Calculated properties

CdO, ultrathin sheet, in the SnO lattice | hybrid DFT (HSE06) | E_vac − E_CBM 4.48 eV